First-principles data

When neutral Rh(Nb) (site 5 of 5) in TaNb14Rh [P4/mmm] (32-atom cell) is calculated with HSE06, the electronic DOS in a window of about ±0.4 eV centered on the Fermi energy is 0.848 states/eV per atom.
We ran r²SCAN+SOC on Y(Sc) in LaScP [I4/mmm] (1 in 10) and found that its electronic DOS in a window of about ±0.4 eV centered on the Fermi energy is 1.110 states/eV per atom.
When a neutral La vacancy in CaLaAgSe3 [Cmcm] (36-atom cell, from the pure elements) is calculated with r²SCAN+D3(BJ)-ATM (remark: doubtful: it includes the strain energy of another functional's geometry), the energy of formation is 8.38 eV.
We ran r²SCAN+D3(BJ) on neutral V(In) in Ti4ZnInN2 [P-6m2] (32-atom cell) and found that its electronic DOS in a window of about ±0.4 eV centered on the Fermi energy is 0.542 states/eV per atom.
We ran r2SCAN on a neutral Ir vacancy (site 1 of 3) in K3Ir2O6 [R-3] (44-atom cell) and found that its theoretical maximum gap around the Fermi energy is 0.497 eV and its theoretical gap between the highest occupied and lowest unoccupied levels is 0.497 eV.
We ran HISS on FeBi2F8 (001) [C2/m] (8.8 Å film) and found that its magnetic moment per atom is 0.36 μ_B/atom.
When Ta substituting for Fe in L12 Ni3Fe [Pm-3m] (1 in 8) is calculated with mBEEF, the electronic DOS in a window of about ±0.4 eV centered on the Fermi energy is 0.572 states/eV per atom, the spin polarization near the Fermi level is -52.13 %, the total spin moment ms of the cell is 37.85 Bohr magnetons and the maximum local spin moment is 3.271 Bohr magnetons.
We ran r2SCAN on Bi(Te) (site 1 of 3) in a sheet of WMoSeTe3 (1 in 18) and found that its a-axis length is 3.493 angstrom, its b-axis lattice constant is 6.053 angstrom, its vertical height h between the lowest and highest atoms is 3.847 angstrom, its doped-site bond distance d_avg, averaged over the 3 nearest neighbours is 2.859 angstrom and its per-atom area change ΔA/A0 is -0.144 %.
When As(Si) in Co2AlSi2 [P-3m1] (1 in 18) is calculated with HSE06, the electronic DOS in a window of about ±0.4 eV centered on the Fermi energy is 0.218 states/eV per atom.
When the (100) surface of BaMgZnGa2 [I-4m2] (9.1 Å film) is calculated with PBEsol, the work function is 3.34 eV.
We ran r2SCAN on Al3N2As [Cmc21] and found that its G_VRH is 83.95 GPa, its aggregate Young's modulus Y (VRH) is 212.3 GPa, its Poisson's ratio (Voigt–Reuss–Hill average) is 0.265, its longitudinal acoustic velocity (polycrystalline average) is 8.310 km/s, its transverse wave speed cT in a polycrystalline solid is 4.703 km/s and its Debye temperature ΘD from the average sound velocity is 655.5 K.
When neutral V(H) in sodium aluminum hydride [I41/a] (60-atom cell) is calculated with r2SCAN, the theoretical maximum gap around the Fermi energy is 2.248 eV and the theoretical gap between the highest occupied and lowest unoccupied levels is 1.647 eV.